* BaMn2V2O8 (I41/acd, no. 142): r²SCAN+U average partial charge on barium by Bader partitioning 1.65 e, average partial charge on manganese by Bader partitioning 1.60 e, average partial charge on vanadium by Bader partitioning 2.25 e, average partial charge on oxygen by Bader partitioning -1.17 e
* CaMgPd2Al2 (P-3m1, no. 164): r2SCAN average partial charge on calcium by Bader partitioning 1.43 e, average partial charge on magnesium by Bader partitioning 1.58 e, average partial charge on palladium by Bader partitioning -2.51 e, average partial charge on aluminum by Bader partitioning 1.01 e
* BaYAlS4 (P21/m): r²SCAN+rVV10 average partial charge on barium by Bader partitioning 1.53 e, average partial charge on yttrium by Bader partitioning 2.06 e, average partial charge on aluminum by Bader partitioning 2.35 e, average partial charge on sulfur by Bader partitioning -1.49 e
* Zr3Pd4Ge2Si2 (Immm, no. 71): r2SCAN average partial charge on zirconium by Bader partitioning 1.62 e, average partial charge on palladium by Bader partitioning -0.84 e, average partial charge on germanium by Bader partitioning -0.93 e, average partial charge on silicon by Bader partitioning 0.18 e
* Tl2Zr2S5 (C2/c, no. 15): r²SCAN+rVV10 average partial charge on thallium by Bader partitioning 0.65 e, average partial charge on zirconium by Bader partitioning 2.14 e, average partial charge on sulfur by Bader partitioning -1.12 e
* NbZn13 (C2/m, no. 12): r2SCAN average partial charge on niobium by Bader partitioning 0.61 e, average partial charge on zinc by Bader partitioning -0.05 e
* Pd6Au2Zn (C2/m): r2SCAN average partial charge on palladium by Bader partitioning -0.06 e, average partial charge on gold by Bader partitioning -0.11 e, average partial charge on zinc by Bader partitioning 0.58 e
* Fr3CrF7 (Pbam, no. 55): r²SCAN+U average partial charge on francium by Bader partitioning 0.94 e, average partial charge on chromium by Bader partitioning 2.32 e, average partial charge on fluorine by Bader partitioning -0.74 e
* Ca4Rh (Cmce, no. 64): r²SCAN+rVV10 average partial charge on calcium by Bader partitioning 0.83 e, average partial charge on rhodium by Bader partitioning -3.30 e
* Sr4Fe3IrO12 (P4/m): r²SCAN+U average partial charge on strontium by Bader partitioning 1.63 e, average partial charge on iron by Bader partitioning 1.94 e, average partial charge on iridium by Bader partitioning 2.27 e, average partial charge on oxygen by Bader partitioning -1.22 e
* scandium(III) telluride (Sc2Te3) (P21/m, no. 11): r²SCAN+rVV10 average partial charge on scandium by Bader partitioning 1.68 e, average partial charge on tellurium by Bader partitioning -1.12 e
* SrPt4Zn8 (I4/mmm, no. 139): r2SCAN average partial charge on strontium by Bader partitioning 1.39 e, average partial charge on platinum by Bader partitioning -1.00 e, average partial charge on zinc by Bader partitioning 0.33 e
* SrRh4Bi12 (Im-3): r²SCAN+rVV10 average partial charge on strontium by Bader partitioning 1.37 e, average partial charge on rhodium by Bader partitioning -0.59 e, average partial charge on bismuth by Bader partitioning 0.08 e
* La2Zn3GaGe4 (P-4m2, no. 115): r2SCAN average partial charge on lanthanum by Bader partitioning 1.55 e, average partial charge on zinc by Bader partitioning 0.03 e, average partial charge on gallium by Bader partitioning -0.08 e, average partial charge on germanium by Bader partitioning -0.78 e
* Cr6AlGe (Pm-3): r2SCAN average partial charge on chromium by Bader partitioning 0.08 e, average partial charge on aluminum by Bader partitioning 0.56 e, average partial charge on germanium by Bader partitioning -1.03 e
* Nb2SiC (P63/mmc, no. 194): r2SCAN average partial charge on niobium by Bader partitioning 1.35 e, average partial charge on silicon by Bader partitioning -0.89 e, average partial charge on carbon by Bader partitioning -1.82 e
* Mg4IrZn (I4/mcm, no. 140): r2SCAN average partial charge on magnesium by Bader partitioning 1.34 e, average partial charge on iridium by Bader partitioning -3.93 e, average partial charge on zinc by Bader partitioning -1.43 e
* Sr2SiO3Cl2 (I4/m): r2SCAN average partial charge on strontium by Bader partitioning 1.66 e, average partial charge on silicon by Bader partitioning 3.32 e, average partial charge on oxygen by Bader partitioning -1.66 e, average partial charge on chlorine by Bader partitioning -0.83 e
* EuAcPd4 (F-43m, no. 216): r2SCAN average partial charge on europium by Bader partitioning 1.20 e, average partial charge on actinium by Bader partitioning 1.54 e, average partial charge on palladium by Bader partitioning -0.69 e
* ordered Cd0.875Zn0.125Te (F-43m, no. 216): r²SCAN+rVV10 average partial charge on cadmium by Bader partitioning 0.60 e, average partial charge on zinc by Bader partitioning 0.63 e, average partial charge on tellurium by Bader partitioning -0.61 e
* Ti3Mo2Pt (Cmmm): r2SCAN average partial charge on titanium by Bader partitioning 1.25 e, average partial charge on molybdenum by Bader partitioning -0.94 e, average partial charge on platinum by Bader partitioning -1.86 e
* BaCu2SnSeS3 (P1): r²SCAN+rVV10 average partial charge on barium by Bader partitioning 1.50 e, average partial charge on copper by Bader partitioning 0.44 e, average partial charge on tin by Bader partitioning 1.45 e, average partial charge on selenium by Bader partitioning -0.86 e, average partial charge on sulfur by Bader partitioning -0.99 e
* ScCoPdIn (F-43m, no. 216): r2SCAN average partial charge on scandium by Bader partitioning 1.56 e, average partial charge on cobalt by Bader partitioning -0.46 e, average partial charge on palladium by Bader partitioning -1.19 e, average partial charge on indium by Bader partitioning 0.08 e
* hafnium (Hf) (Im-3m, no. 229): r2SCAN average partial charge on hafnium by Bader partitioning 0.00 e
* lead indium tantalate (Pb2InTaO6) (C2/m, no. 12): r2SCAN average partial charge on lead by Bader partitioning 1.43 e, average partial charge on indium by Bader partitioning 2.01 e, average partial charge on tantalum by Bader partitioning 3.00 e, average partial charge on oxygen by Bader partitioning -1.31 e
* SrTe2F10 (C2/c, no. 15): r²SCAN+rVV10 average partial charge on strontium by Bader partitioning 1.79 e, average partial charge on tellurium by Bader partitioning 2.80 e, average partial charge on fluorine by Bader partitioning -0.74 e
* thallium tetrafluoroborate (TlBF4) (Pnma, no. 62): r2SCAN average partial charge on thallium by Bader partitioning 0.94 e, average partial charge on boron by Bader partitioning 2.52 e, average partial charge on fluorine by Bader partitioning -0.86 e
* Mg2PdSn (P63/mmc): r2SCAN average partial charge on magnesium by Bader partitioning 1.51 e, average partial charge on palladium by Bader partitioning -2.42 e, average partial charge on tin by Bader partitioning -0.60 e
* Cs3TaCl7 (P4/mbm, no. 127): r²SCAN+rVV10 average partial charge on cesium by Bader partitioning 0.88 e, average partial charge on tantalum by Bader partitioning 2.30 e, average partial charge on chlorine by Bader partitioning -0.71 e
* TiTaTe4 (P2/m, no. 10): r²SCAN+rVV10 average partial charge on titanium by Bader partitioning 1.45 e, average partial charge on tantalum by Bader partitioning 1.37 e, average partial charge on tellurium by Bader partitioning -0.71 e
* ZrPd4Zn3 (R-3m, no. 166): r2SCAN average partial charge on zirconium by Bader partitioning 1.76 e, average partial charge on palladium by Bader partitioning -0.71 e, average partial charge on zinc by Bader partitioning 0.36 e
* NaLiRuF6 (C2/c, no. 15): r2SCAN average partial charge on sodium by Bader partitioning 0.92 e, average partial charge on lithium by Bader partitioning 0.92 e, average partial charge on ruthenium by Bader partitioning 2.21 e, average partial charge on fluorine by Bader partitioning -0.67 e